Computed values

Compound & Symmetry & System & Theory & Result \\
\hline
PrPt₈P₂(201̄) & C2/m & - & r²SCAN & work function φ 5.35 eV \\
Pm₆ZnSe₄ & Cmcm & - & r²SCAN+rVV10 & density 6.94 g/cc; formation energy with respect to competing phases 37 meV atom⁻¹; electronic density of states at the Fermi level N(E_F) 0.56 per eV per atom \\
CsGdCoO₃ & Cmcm & - & PBEsol+DMFT at 600 K with no U on the anions, paramagnetic, at long wavelengths & DMFT refractive index n in the long-wavelength limit 1.972 \\
Mo₅Ge₃(110) & I4/mcm & - & PBEsol & surface energy per unit area 1.92 J m⁻² \\
Ti₃Pd₄Zn₄ & Immm & - & r²SCAN & maximum local magnetic moment 0.43 Bohr magnetons; magnetization 0.00 T; abs((N_↑ − N_↓)/(N_↑ + N_↓)) at E_F 0.00 %; min(E_non-FM) − E_FM -7 meV per magnetic atom \\
TaPd₅ & Cmmm & - & r²SCAN, from the optical spectrum & intraband plasma frequency 3.90 eV \\
TlSr₂BiO₆(111) & C2/m & - & r²SCAN & surface energy per unit area 0.92 J m⁻² \\
Li₄FeSbO₆ & C2 & - & r²SCAN+U & lowest zone-center optical phonon frequency 130 cm-1 \\
MgSn(BO₃)₂ & R3̄ & - & Boltzmann equation in r²SCAN & Wigner coherence term as a fraction of the total lattice thermal conductivity at 300 K (r2SCAN, Boltzmann transport) 2.00 %; κ_L,max/κ_L,min at 300 K (r2SCAN, BTE) 1.45; lattice thermal conductivity along the least conductive direction at 300 K (BTE, r2SCAN) 12.18 W/mK; mean relative spectral width of the phonon modes at 300 K from Boltzmann transport theory at the r²SCAN level 0.80 %; r2SCAN BTE lattice thermal conductivity at 300 K, averaged over x, y and z 15.85 W/mK; r2SCAN orientationally averaged lattice thermal conductivity κ_lat for 20 nm grains at 300 K 5.29 W/mK \\
Sc2TaC2 & C2/c & - & the Boltzmann equation for a metal (r²SCAN, scaled by Ziman's formula, with PBEsol's spin-orbit correction) & phonon contribution to the resistivity at 77 K from Ziman's formula with the r2SCAN functional and any spin-orbit coupling (SOC) correction 2.16 μΩ-cm \\
Mg₂ZnSeS₂ & Cmc2₁ & - & r²SCAN+rVV10 & heat of formation -1.35 eV/atom \\
Hg₂Zn₂Te₃S & C2 & - & AMSET without the carriers' screening of phonons (r²SCAN's bands fitted to HSE06's, with spin-orbit coupling) & n-type Seebeck coefficient S (10¹⁹ cm⁻³, 900 K, AMSET) -157 uV/K; inverse electron lifetime due to polar phonons in the impurity-free crystal at 900 K 102.8 per ps; Fröhlich scattering fraction for electrons in the impurity-free crystal at 900 K 96 % \\
CuSbTe2 & Pnma & wavelength: 940, thickness: 800, diameter: 10, bias: 2.8, gap: HSE06, bands: hse06 & a photodiode's simulation (drift-diffusion, with HSE06's gap and carriers and r²SCAN+rVV10's spectrum) & bandwidth (BW) as a photodiode 16.22 GHz; QE at 940 nm 100 %; product of 3 dB bandwidth and QE 16.22 GHz; photocurrent density at saturation 6141.6 A/cm² \\
LiNiZn₃ & Cmcm & - & r²SCAN & total magnetic moment per atom 0.00 μB per atom \\
Er₃TlS(101) & Pnma & - & r²SCAN & surface energy per unit area 1.10 J m⁻² \\
BaSrLuBiO₆ & Pc & - & r²SCAN & modulus of elasticity in shear 71 GPa; Young's modulus E 180 GPa \\